| formula | space group | theory | result | expt. |
|---|---|---|---|---|
| YNiAl3 | Pnma | r2SCAN | volumetric mass density 4.38 g/cc; E_compound − E_competing phases -3 meV atom⁻¹; cohesive energy E_c 4.54 eV atom⁻¹; electronic DOS g(E_F) 0.37 per eV per atom | - |
| RbScW2O8 | P-3m1 | r2SCAN | volumetric mass density 4.67 g/cc; E_compound − E_competing phases 9 meV atom⁻¹; cohesive energy E_c 6.29 eV atom⁻¹ | - |
| ZrSeS2 | P21/m | vdW-DF3-opt2 | volumetric mass density 4.43 g/cc; E_compound − E_competing phases 62 meV atom⁻¹ | - |
| BaHf7AsO16 | P1 | r2SCAN | volumetric mass density 8.85 g/cc; E_compound − E_competing phases 124 meV atom⁻¹; cohesive energy E_c 7.24 eV atom⁻¹ | - |
| CuMg8Cd16Zn7Se32 | C2 | r2SCAN+rVV10 | volumetric mass density 5.01 g/cc; E_compound − E_competing phases 23 meV atom⁻¹; cohesive energy E_c 3.05 eV atom⁻¹ | - |
| ordered Mg0.8Zn0.2Se | R3m | r2SCAN+rVV10 | volumetric mass density 3.66 g/cc; E_compound − E_competing phases 30 meV atom⁻¹; cohesive energy E_c 3.56 eV atom⁻¹ | - |
| PbBi4Te7 | P-3m1 | optB86b-vdW | volumetric mass density 7.74 g/cc; E_compound − E_competing phases 1 meV atom⁻¹ | density 7.89 g/cm³ (kochkarite, calculated from X-ray cell) |
| Mg4Ir7Ge6 | Im-3m | r2SCAN | volumetric mass density 11.77 g/cc; E_compound − E_competing phases -23 meV atom⁻¹; cohesive energy E_c 5.18 eV atom⁻¹; electronic DOS g(E_F) 0.40 per eV per atom | - |
| AgMg2GaS4 | Pmn21 | r2SCAN | volumetric mass density 3.32 g/cc; E_compound − E_competing phases 11 meV atom⁻¹; cohesive energy E_c 3.76 eV atom⁻¹ | - |
| Li4CuAl3O8 | R-3m | r2SCAN | volumetric mass density 3.83 g/cc; E_compound − E_competing phases 9 meV atom⁻¹; cohesive energy E_c 5.27 eV atom⁻¹ | - |
| PrFe2GeC | Cmcm | r2SCAN | volumetric mass density 7.22 g/cc; E_compound − E_competing phases 95 meV atom⁻¹; electronic DOS g(E_F) 0.29 per eV per atom | - |
| Cu8Zn16Al7BS32 | I-42m | B3LYP | volumetric mass density 3.65 g/cc; E_compound − E_competing phases 11 meV atom⁻¹ | - |
| BaLa8CoSi6O26 | P3 | r2SCAN+U | volumetric mass density 5.41 g/cc; E_compound − E_competing phases 9 meV atom⁻¹ | - |
| MgGe2O5 | P-1 | r2SCAN+rVV10 | volumetric mass density 5.16 g/cc; E_compound − E_competing phases 34 meV atom⁻¹; cohesive energy E_c 5.21 eV atom⁻¹ | - |
| SmCu2Al | P63/mmc | r2SCAN | volumetric mass density 6.99 g/cc; E_compound − E_competing phases 26 meV atom⁻¹; electronic DOS g(E_F) 0.68 per eV per atom | - |
| Mg7CuZn16As16 | C2/m | B3LYP | volumetric mass density 5.14 g/cc; E_compound − E_competing phases 77 meV atom⁻¹ | - |